PET-MAD-S 1.6 (machine-learned potential) run on Cd4 Hg2 Se3 Te3 in P3m1, #156 finished: lowest q = 0 optical phonon frequency ν_opt (minus sign if imaginary) = 15.66 cm-1
PET-OMat-S (machine-learned potential) run on Fe2 Mn1 Ni9 in Cmmm, #65 (remark: without LO-TO splitting) finished: maximum zone-center phonon frequency (no LO-TO splitting) = 285 cm-1
DFT-PBEsol run on Al2 Co1 Rh1 in P4/mmm, #123 finished: lowest q = 0 optical phonon frequency ν_opt (minus sign if imaginary) = 172.7 cm-1
DFT-r2SCAN run on Mn2 O4 Rb3 in Cmcm, #63 finished: highest spin magnetic moment among all atomic sites = 3.450 μ_B
DFT-PBEsol run on 15R-ZnS, at 12 GPa finished: lattice parameter along the a axis = 3.635 angstrom, c-axis lattice parameter = 44.73 angstrom, volumetric mass density = 4.741 g/cc, average nearest-neighbor distance ⟨dNN⟩ = 2.228 angstrom, min. Zn–1NN distance = 2.227 angstrom, distance from zinc to the furthest atom in its first coordination sphere = 2.232 angstrom [expt.: ZnS (15R, R3m) at ambient pressure: a = 3.82, c = 46.8 Å (hexagonal axes); ZnS (wurtzite, P63mc) at ambient pressure: density = 4.1 g/cm³ (300 K)]
PET-MAD-S 1.6 (machine-learned potential) run on Hf1 N4 Sn1 Zn2 in Pc, #7, +0.75% strain applied along the [010] axis finished: atomic volume = 13.4 A^3/atom
DFT-PBEsol run on enargite Cu3AsS4, (001) in-plane biaxial strain of +0.75% finished: distance from copper to the furthest atom in its first coordination sphere = 2.289 angstrom, out-of-plane strain ε⊥ for the (001) orientation = -0.439 %
Tersoff (force field) run on hexagonal-diamond Ge in P63/mmc, #194, (0001) in-plane biaxial strain of -2.4% finished: lowest q = 0 optical phonon frequency ν_opt (minus sign if imaginary) = 116.3 cm-1
DFT-PBE run on B3 AlSb (remark: doubtful) finished: average electronic part of the relative permittivity = 12.08, n_avg (long-wavelength limit, mean over directions) = 3.475 [expt.: electronic permittivity = 9.88 (zincblende, 300 K), refractive index = 3.4 (zincblende, 300 K)]
DFT-PBEsol run on Hf3 S2 Se1 Te3, sheet finished: calculated band gap = 0.00 eV
TPSS run on ordered W0.25Mo0.75S2 in P-6m2, #187, (0001) in-plane biaxial strain of -0.8% finished: calculated band gap = 0.92 eV
DFT-PBE run on S2 Sc1 Ta1 in P-3m1, #164, (11-20) in-plane biaxial strain of +3% finished: energy relative to the unstrained structure = 21.14 meV/atom, half-trace of the in-plane stress tensor (compression negative) = 7.220 GPa